Calculated properties

Calculations on ordered CaMg$_{0.5}$Hg$_{0.5}$As$_2$ (#119) with GGA-PBEsol yield an electronic DOS in a window of about ±0.2 eV centered on the Fermi energy of 0.162 states/eV per atom.
Calculations on CoNiTaTi (#216) with r²SCAN yield a magnetic moment per atom of 0.87 μ_B/atom.
With SCAN, we obtain for Bi$_2$CN$_2$O$_2$ (#194) (remark: doubtful) a conduction-band effective mass of 0.74 m_0.
With PET-MAD-S 1.6 (machine-learned potential), we obtain for ordered GaP$_{0.125}$As$_{0.5}$Sb$_{0.375}$ (#160) an E$_{form}$ of -0.34 eV per atom.
Calculations on O$_6$Sb$_2$Zn (#12) with GGA-PBEsol yield a conduction-band effective mass of 0.20 m_0.
Calculations on BrClH$_2$O$_2$PbSr (#156) (+1.6% strain applied along the [11$\bar{2}$0] axis) with MS1 yield a conduction-band effective mass of 0.57 m_0.
With r2SCAN-L, we obtain for C$_6$Ge$_2$Nb$_3$Si$_5$ (#156) (remark: doubtful: it includes the strain energy of another functional's geometry) an E$_{form}$ of 0.06 eV per atom.
With HSE06, we obtain for TiY$_5$Zn$_6$ (#71) a mean atomic volume of 21.6 Å^3/atom.